Computed values

Formula & Symmetry & Case & Method & Result \\
\hline
Mg₂ZnAl & P6₃/mmc & - & DFT (LDA) & electronic density of states near the Fermi level (within about 0.2 eV) 0.320 states/eV per atom \\
CdSiN₂ & I4̄2d & (001) in-plane biaxial strain of +2.4%, no out-of-plane cell relaxation & DFT (r2SCAN) & calculated bandgap energy 1.94 eV \\
Zr₅GaSn₂ & I4/mcm & - & PET-OMat-S (machine-learned potential) & ΔEf -0.56 eV/atom \\
VNiGe & P6̄2m & - & BEEF-vdW & net spin moment 0.44 μB/atom \\
Li₂SrGeSe₄ & I4̄2m & external pressure of 1 GPa & DFT (PBEsol) & electron band mass 0.35 m_0 \\
Zr₄PbC₂Se & P6̄m2 & - & MACE-MPA-0 (machine-learned potential) & G_Hill 69.20 GPa; VRH-averaged elastic modulus E 175.9 GPa; elastic stiffness c11 233.9 GPa; elastic stiffness c12 78.88 GPa; elastic stiffness c13 78.52 GPa; elastic stiffness c33 214.4 GPa \\
TlMnOSe & P4/nmm & - & DFT (PBEsol) & electronic density of states near the Fermi level (within about 0.2 eV) 0.488 states/eV per atom; spin polarization ratio near the Fermi energy 59.23 %; largest atomic spin magnetic moment 3.579 μ_B \\
FeCoPt₄ & P2₁/m & - & DFT (PBEsol) & net spin moment 0.98 μB/atom \\